Q: What does r²SCAN give for a niobium-for-titanium substitution in trigonal TiMoSi₃C₅ in P3m1 (1/4 substitution)?
A: The density of states N(E) averaged over approximately E_F ± 0.4 eV is 0.346 states/eV per atom.

Q: What does HSE give for monoclinic Pd₆CuAg₃Sb₂ in Cm (remark: doubtful: it relaxed to a cell whose proportions differ from the given one's by over 8%)?
A: The density of states N(E) averaged over approximately E_F ± 0.4 eV is 0.322 states/eV per atom.

Task: estimate the GGA-PBEsol result for a nitrogen-for-carbon substitution in rhombohedral Sc₈C₃Se₃O in R3̄m (1/6 substitution).
Answer: density of states N(E) averaged over approximately E_F ± 0.4 eV 0.415 states/eV per atom

Q: What does OFR2 give for CaAg2GaS4 in I-42m?
A: The density of states N(E) averaged over approximately E_F ± 0.4 eV is 0.238 states/eV per atom.